Calculated properties

Formula	Symmetry	Case	Method	Remark	Result
intermediate of the GaCl2(H2O)-NHGa(OH)2(H2O) + HF reaction (GaN cluster model, Ga–N cleavage, in water)	-	3 further explicit waters, etchant at 1 mol/L, a path on which the metal first binds the new group; at this point: with the bond whole and a new group other than water on the metal	ωB97M-V/SMD//B3LYP-D4	-	Wiberg bond index of the Ga–N bond to the leaving group 0.56; intrinsic atomic orbital (IAO) charge on the Ga center 1.10 e; IAO-derived partial atomic charge on the N being displaced -0.95 e; new-bond Ga–F Wiberg index 0.53
reaction Rh(acac)(CO)2* → Rh(acac)(CO)* + CO* on Rh(211) precovered with 1.7 acac per nm²	-	1.78 nm² cell, acac: acetylacetonate	rev-vdW-DF2	this method missed its lab check on clean surfaces' barriers; any barrier to entering the layer is left out	transition-state energy relative to the gas-phase reactant -2.57 eV
H-precovered InN(000-1)	-	reaction H(g) + H* → H2(g) (abstraction by a radical) at a surface N atom, 75% H coverage of the top-layer atoms, lateral cell area 1.30 nm²	RPBE//r²SCAN+rVV10	r2SCAN+rVV10 missed its lab check on barriers; a lower path may exist	activation energy with respect to the adsorbed reactant 0.18 eV; apparent activation energy (TS relative to the separated reactants) 0.23 eV; reverse barrier from the adsorbed products 0.25 eV; ΔE‡_overall, largest rise from any state to a subsequent one, desorption step included 0.23 eV
N on O's site in amorphous Ga-Zn oxide (Ga:Zn = 1:2)	-	at an O site originally bonded to Ga at 1.77 Å, Zn at 1.90 Å, Zn at 1.96 Å	HISS	a learned potential made the glass; not checked against measurements, and a related check on crystals missed; a single hole may be bound too weakly; one site in one model	correlation energy U 0.53 eV
non-crystalline Ga-Zn oxide of metal composition Ga:Zn = 1:1	-	O atom (bonded to 2 Ga and 1 Zn; 3.11 Å from the defect) at interstitial H (charge -1; as a hydroxyl; nearest metals Ga at 2.3 Å, Zn at 2.4 Å, Zn at 2.6 Å, Zn at 2.7 Å and Zn at 2.9 Å)	r²SCAN	such values missed their lab check; a learned potential made the glass; metals trap two of the electrons	¹⁷O C_Q 4.97 MHz; electric field gradient asymmetry parameter 0.14
the reaction CH3OH* + O* → CH3O* + OH* on Ru(10-15) precovered with 8.9 O per nm²	-	1.35 nm² cell	optB88-vdW//rev-vdW-DF2	the same calculation in rev-vdW-DF2 missed its lab check on clean surfaces' barriers; the layer rearranges into a higher form than its reference, and a lower one may exist; the search may have missed a lower arrangement of the layer; the top lies below the separated reactants or products	reverse Ea relative to isolated adsorbed products 0.20 eV; transition-state energy relative to that on the clean surface, both referenced to the gas phase 0.57 eV
Ta on W's site in free-standing monolayer WSe2 (2H) under 2% biaxial compression	-	-	rev-vdW-DF2	depends on the cell's size; a carrier spreads over the cell; not checked against measurements	formation energy of the neutral defect, referenced to bcc Ta and bcc W -0.49 eV
aqueous-phase reaction of H2O with Si(OH)3-SiF3 (Si cluster model) that breaks the Si-Si bond	-	pure water, 3 explicit water molecules added, via the associative pathway	r²SCAN-D4/SMD//B3LYP-D4	this method missed its lab check	ΔG of the product complex vs. separated reactants (25 °C) -110.6 kJ mol⁻¹
Pd2Al3	P-3m1	isolated [0001] nanowire with a diameter of 1.25 nm, made, longitudinal transport at 300 K, one 40-atom Al24Pd16 unit per period	RPBE on rescaled r²SCAN geometries	not checked against measurements	ballistic conductance G with a rigid -0.2 eV shift of the Fermi level 8.05 G₀; ballistic conductance G with a rigid -0.1 eV shift of the Fermi level 8.32 G₀; ballistic conductance G with a rigid +0.1 eV shift of the Fermi level 8.05 G₀; ballistic conductance G with a rigid +0.2 eV shift of the Fermi level 9.59 G₀
gaseous SiHMe(OEt)2	-	name: diethoxy(methyl)silane (DEMS)	G0W0@ωB97X-D3(BJ)//ωB97X-D3(BJ)	-	electron binding energy of occupied level 13, numbered downward from the highest with degenerate levels taken together 16.7 eV; electron binding energy of occupied level 14, numbered downward from the highest with degenerate levels taken together 17.8 eV
C	Fd-3m	B on C's site next to N on C's site, charge -1, spin 1/2, about Cs symmetry	r²SCAN on HSE06 geometries	-	sum of B atomic spin populations 0.00 electrons; sum of C atomic spin populations 0.80 electrons; sum of N atomic spin populations 0.20 electrons
O diffusion in bulk W	-	-	RPBE	the same calculation in r2SCAN missed its lab check	Q = E_f + Em (E_f = 0 if no defect must form) 0.21 eV
a shorted capacitor of tetragonal (P4mm) PbZr0.5Ti0.5O3 (001) between Pd(001) electrodes	-	17 cation planes thick, ending in PbO, ordered alloy, fcc Pd strained to fit the film, single domain	PBEsol with a finer k-mesh on r²SCAN+rVV10 geometries	the same calculation in r2SCAN+rVV10 missed its lab check; an interface reacted; includes any change in the interface's bonding	n-type SBH difference between polarization states (away from minus toward the electrode) -0.19 eV
wurtzite gallium nitride	P63mc	Ce_Ga defect, in the q = +1 charge state	HSE06 (partly with r²SCAN force constants) + T-matrix	not checked against measurements; the defect's scattering is probably a little low; a charged defect's resonance can depend on the cell's size	minimum resonant phonon-scattering frequency, sharp or broad, from the phase shifts δ(ω) 2.4 THz
an extra Rh atom in amorphous Sc2O3	-	charge +1, mean over cells	r²SCAN+rVV10 on r²SCAN geometries	not checked against measurements; a learned potential made the glass; the glass settles at the lowest site, which raises the barrier	activation barrier for moving 10 Å from the ground-state site 2.80 eV
SiH4* → SiH3* + H* on Ir(211) precovered with 1.6 hfac nm⁻²	-	1.82 nm² cell, hfac: hexafluoroacetylacetonate	rev-vdW-DF2	this method missed its lab check on clean surfaces' barriers; it may split as it lands; the saddle is mainly another motion than the bond's breaking; a reactant or product has no intact minimum	activation energy from the adsorbed reactant 0.18 eV
hydroxylated α-Al2O3(1-102), with 4.1 terminal OH and 4.1 bridging OH per nm², after replacing 8.2 OH per nm² by Br	-	simulation cell with a 1.22 nm² cross-section parallel to the surface	r²SCAN+rVV10	a rebuilt layer, which a real surface needn't reach; from a provisional projection; the starting surface has a lower form	mean ICOHP of the intact Al–O back bonds before modification, for surface Al bonded to 1 Br of the added atoms -4.65 eV; avg. ICOHP (Al–O back bonds, intact), after modification, surface Al bound to 1 added Br -4.82 eV
cristobalite-like germanium diselenide	I-42d	Ni_Ge defect	HSE06	this method missed its lab check on levels	PL band width W(300 K) for electron capture by the -1 state 0.32 eV
amorphous In-Ga-Zn oxide (In:Ga:Zn = 2:3:1)	-	O atom (bonded to 1 In and 2 Ga; 3.22 Å from the defect) at an O vacancy (charge 0; the missing O was bonded to 2 Ga and 1 Zn; nearest metals Ga at 0.9 Å, Ga at 2.0 Å, Zn at 2.2 Å, Zn at 2.9 Å and Ga at 3.2 Å)	r²SCAN	not checked against measurements; a learned potential made the glass; includes a lasting rearrangement of the glass; with the core hole its sign may differ	initial-state O 1s core-level shift (CLS) from the mean O binding energy in the defect-free film 0.07 eV; defect-induced initial-state shift in the O 1s binding energy of the same atom -0.33 eV
zircon (ZrSiO4)	-	V_O defect, charge +1, spin 1/2, about Cs symmetry, nucleus: Zr with 8 O at 2.11 to 2.29 Å, 3.66 Å from the atom with the most spin	DD-PBE0 on HSE06 geometries	this charge is never the stable one; the isotropic part lacks core polarization	⁹¹Zr dipolar hyperfine term T (A∥ = a_iso + 2T) -2.18 MHz
an O vacancy near the interface of amorphous SiO2 on β-Ga2O3(-201)	-	0.9 Å into the β-Ga2O3 from interface 2, total charge +1, reaction: H in the O vacancy → the vacancy + H on a nearby anion	HISS	one path at one site in one model; not checked against measurements	ΔE‡ (forward) 1.77 eV
amorphous SiO2 bearing 2.1 trimethylsiloxy (OSiMe3) groups and 2.1 OH per nm²	-	C atom (in C2H4O; bonded to 3 H and C) of reacted MeCHO (turned into C3H7O (with CH3 from the slab, on Si)), at a coverage of 0.69/nm²	HSE06 ΔSCF on r²SCAN+rVV10 geometries	not checked against measurements; one small patch, and a learned potential made the glass; the surface is metastable, as it has a lower form; other products may be lower	core-level C 1s binding-energy shift (relative to C bonded to 3 H and C in gaseous MeCHO) -1.72 eV
cubic BAs	F-43m	interstitial Pd	r²SCAN	-	Bader charge on Pd for defect charge state q = 0 -0.18 e
AlN(10-10), with one NH2 on each top Al and one H on each top N	-	reaction N-AlMeCl* + H → N-AlCl* + CH4 (ligand's removal by a hydrogen atom; following N-H* + AlMe2Cl → N-AlMeCl* + CH4; the grafted Al is bonded to one N and one NH2 of the surface), 0.93 nm² cell	r²SCAN+rVV10	-	ΔE_ZPE for the forward barrier from the adsorbed state 0.04 eV; ZPE correction to the TS energy (relative to separated reactants) 0.08 eV; zero-point vibrational energy (ZPVE) correction to the adsorption energy prior to reaction 0.04 eV; vibrational zero-point energy of the separated products relative to the separated reactants 0.23 eV
clean SrO-terminated tetragonal SrTiO3(001) surface after substitution of 0.8 O nm⁻² by 2 Cl each	-	simulation cell with a 1.21 nm² cross-section parallel to the surface	r²SCAN+rVV10	from a provisional projection	average Cl–Ti ICOHP of added Cl atoms bonded to 4 Sr and 1 Ti -0.70 eV; mean chlorine–titanium bond order ICOBI for newly added chlorine bonded to 4 strontium and 1 titanium 0.11; mean Cl-Sr ICOHP for added Cl bonded to 4 Sr and 1 Ti -0.69 eV; average Cl–Sr bond order (ICOBI) for added Cl coordinated to 4 Sr and 1 Ti 0.09
gas-phase protolysis MoCp2Cl2 + HCOOH → Mo(HCOO)CpCl2 + CpH	-	-	transition-state theory with Eckart tunneling on ωB97M-V//ωB97X-D3(BJ)	this method missed its lab check on rates; needs a change of spin, so may be far slower; another path, which needs no crossing of spins, may set the rate	decadic logarithm of the limiting high-pressure reaction probability per collision for the S = 1 pathway at 100 °C -21.5; decadic logarithm of the limiting high-pressure reaction probability per collision for the S = 1 pathway at 200 °C -18.2; decadic logarithm of the limiting high-pressure reaction probability per collision for the S = 1 pathway at 300 °C -15.9; decadic logarithm of the limiting high-pressure reaction probability per collision for the S = 1 pathway at 400 °C -14.3
non-crystalline Ga-Zn oxide of metal composition Ga:Zn = 5:1	-	O atom (bonded to 2 Ga and 1 Zn; 2.88 Å from the defect) (the higher in shift of 2 such) at an O vacancy with one H 4.0 Å away (charge +1; as H on metal; the missing O was bonded to 3 Ga; the metals nearest to the vacant site are Ga at 1.7 Å, Ga at 2.1 Å, Ga at 2.4 Å, Ga at 3.0 Å and Ga at 3.4 Å)	r²SCAN	not checked against measurements; a learned potential made the glass; includes a lasting rearrangement of the glass; without the cell's charged background, about 0.2 eV higher per unit of positive charge; with the core hole its sign may differ	initial-state O 1s core-level shift (CLS) from the mean O binding energy in the defect-free film 0.59 eV; defect-induced initial-state shift in the O 1s binding energy of the same atom 0.04 eV
HCl-assisted oxidation by H2O2 in water of the Ge-Si bond in a GeH(OH)2-SiH3 cluster representing SiGe	-	+3 explicit H2O, [preassociated etchant] = 1 M, stepwise oxidation	LC-ωPBE-D3(BJ)/SMD//B3LYP-D4	this method missed its lab check	Gibbs energy change ΔG for forming the prereaction complex from the separated reactants at 25 °C 11.0 kJ mol⁻¹; G_rel of the first intermediate (uncleaved bond) at 25 °C, referenced to the free reactants 66.6 kJ mol⁻¹; free energy of INT2 (bond broken, no replacement group bound) with respect to the isolated reactants at 25 °C 62.4 kJ mol⁻¹; Gibbs free energy of TS3 (3 H transfers) relative to the separated reactants at 25 °C 66.4 kJ mol⁻¹; ΔG(INT3) vs. separated reactants, bond cleaved with no group replacing it, T = 25 °C 25.3 kJ mol⁻¹; Gibbs energy of the fourth transition state relative to the separated reactants (Ge-O forms, O-O breaks and 2 H transfers, 25 °C) 97.5 kJ/mol
H interstitial near the interface of SiO2 and Si0.75Ge0.25(001) strained to Si	-	site in a-SiO2 at 1.0 Å from interface no. 2, bound to 1 O in the +1 state and to 1 Si in the -1 state	r²SCAN	one site in one model; shallow levels aren't counted; its rebonding leaves an atom further out short of a bond	q(EF = E_VBM), Si0.75Ge0.25 1 e; lowest-energy charge state with the Fermi level at the Si0.75Ge0.25 CBM -1 e
MoO2Cl2 adsorbed on bare GaP(110)	-	coverage 0.80 per nm², intact	r²SCAN+rVV10	this method missed its lab check	adsorption energy E_ads (negative = exothermic) -1.65 eV
polar orthorhombic Hf0.5Zr0.5O2 (space group 29) with cation-site Cr at 12.5% and compensating O vacancies on 3.12% of the O sublattice	-	zero stress, one Hf14Zr14Cr4O62 SQS supercell, coherent switching, oxygen moving across the cation planes, Pbcm pathway	r²SCAN	not checked against measurements	polarization reversal barrier 195.7 meV per formula unit; energy difference between the reversed and initial states at fixed dopant positions 23.8 meV per formula unit; Ps = ΔP/2 along the c axis 79.2 μC/cm²
gas-phase proton-transfer reaction Ta(NH2)3F2 + NH3 → Ta(NH2)4F + HF	-	-	ωB97X-D3(BJ)	-	length of the reacting Ta–F bond in the first reactant 1.89 Å; Mayer bond order in reactant 1 of the Ta–F bond involved in the reaction 1.01; net charge on the Ta atom in reactant 1 by Hirshfeld partitioning 0.82 e; H–N interatomic distance for the bond undergoing reaction in the second reactant 1.01 Å; Mayer bond order of the second reactant's reacting hydrogen–nitrogen bond 1.00